ionizing collision of an electron with a free VOCl3 molecule producing VOCl2 + Cl⁺ + 2e by r2SCAN-D4//ωB97X-D3(BJ) (remark: not checked against measurements) -> thermodynamic threshold energy at 0 K 16.71 eV
hexagonal ZrBe2 (P6/mmm) by DFT (PBEsol) (remark: not checked against measurements; the lattice has imaginary phonons at 295 K in one or more functionals) -> ρλ along the a axis at constant λ 12.6 ×10⁻¹⁶ Ω m², ρ₀λ product along c (constant mean free path approximation) 6.74 ×10⁻¹⁶ Ω m², orientation-averaged ρ₀λ figure of merit in the constant-mean-free-path approximation 9.78 ×10⁻¹⁶ Ω m²
H-covered 4H-SiC(000-1) with bilayer steps, apart from the reacting sites, reaction B(CH3)3(g) → B(CH3)2* + CH3* (dissociative adsorption) at two neighbouring atoms of a step's edge (bare Si and bare Si), slab model with a 2.62 nm² lateral cell by r2SCAN+rVV10 (remark: not checked against measurements; a structure isn't fully relaxed; its electronic state is in doubt) -> E_ads before reaction (negative = bound) -1.05 eV, reaction energy from separated reactants to product -2.43 eV
surface reaction CH3CO(a) → CH3(a) + CO(a) over Ni-terminated Ni2Si(100) (δ phase, axes b < a < c) by harmonic transition-state theory on RPBE//rev-vdW-DF2 -> log₁₀ of the forward rate constant kf (s⁻¹) at 200 °C 5.1, log₁₀ of the forward rate constant kf (s⁻¹) at 300 °C 6.6, log₁₀ of the forward rate constant kf (s⁻¹) at 400 °C 7.7, log10 of the reverse rate constant in s⁻¹ at 300 °C, per site at unit coverages 1.2
CH3CHO on Al/Rh-terminated RhAl(110) by detailed balance with unit sticking on optB88-vdW//rev-vdW-DF2 (remark: the same calculation in rev-vdW-DF2 missed its lab check on binding energies) -> common logarithm of the desorption rate coefficient k_des in s⁻¹ at 200 °C 7.3, common logarithm of the desorption rate coefficient k_des in s⁻¹ at 300 °C 9.1, common logarithm of the desorption rate coefficient k_des in s⁻¹ at 400 °C 10.4
a-Al2O3 with a surface OH coverage of 7.2 per nm², reaction iPrOH → OiPr* + H* (by O-H scission; iPrOH = isopropanol), 1.11 nm² of surface per supercell by r2SCAN+rVV10 (remark: one patch of a glass that a learned potential made; the slab has a lower form) -> dTS(H–O) of the bond formed in the reaction 1.09 Å, dTS(O–Al) of the bond formed in the reaction 1.81 Å, O–H separation at the saddle point for the bond that breaks 1.37 Å, lower bound on the imaginary frequency of the transition state 166 cm-1
gaseous TaO(OH), name: hydroxooxotantalum by ωB97X-D3(BJ) -> harmonic normal-mode frequency no. 1 of 6 counted from the lowest 207 cm-1, harmonic normal-mode frequency no. 2 of 6 counted from the lowest 450 cm-1, harmonic normal-mode frequency no. 3 of 6 counted from the lowest 570 cm-1, harmonic normal-mode frequency no. 4 of 6 counted from the lowest 736 cm-1, harmonic normal-mode frequency no. 5 of 6 counted from the lowest 1043 cm-1, harmonic normal-mode frequency no. 6 of 6 counted from the lowest 3932 cm-1
PtTe2 (P-3m1), r2SCAN structure by PBEsol + Boltzmann transport with a constant mean free path (remark: the same calculation in r2SCAN missed its lab check; without dispersion, so weakly bound layers or chains may lie too far apart) -> apparent Hall density at T = 295 K based on the magnitude of the average RH 0.738 ×10²² cm⁻³, Hall-effect mobility at 295 K per nm of carrier mean free path 4.04 cm²/(V s)